Simulation summary

formula & space group & method & result & measured \\
\hline
KRuF4 & Cmcm & r2SCAN linear response & width of the magnon spectrum calculated by linear response 65 meV; θ$_{CW}$ (linear response) -128 K; linear-response magnon speed 36.2 km/s & - \\
intermetallic Sc$_3$MnCo$_4$ & Im$\bar{3}$m & r²SCAN & mean atomic volume 14.3 A^3/atom & - \\
ScO$_2$H$_2$Br & C2/m & r2SCAN+rVV10 & net spin moment 0.00 μB/atom & - \\
MnAs & F-43m & r²SCAN & density ρ 4.61 g/cm³; cohesion energy 3.21 eV/atom; DOS at the Fermi level 0.35 per eV per atom & MnAs (P63/mmc): density = 6.18 g/cm³ \\
CsNiC$_3$N$_3$ & C2 & r²SCAN & density ρ 2.50 g/cm³; energy above the lowest-energy combination of other phases 137 meV/atom; cohesion energy 5.37 eV/atom & - \\
K$_2$P$_4$S$_{11}$ & C2 & DD-r2SCANH & calculated E$_{gap}$ 4.06 eV & - \\
GdO$_2$H & P2$_1$/m & GGA-PBE & calculated direct gap E$_g$^dir 3.44 eV & - \\
barium bismuth bromide Ba$_4$BiBr$_5$ & P2/m & r2SCAN+rVV10 & density ρ 4.82 g/cm³; energy above the lowest-energy combination of other phases 60 meV/atom; cohesion energy 4.06 eV/atom & - \\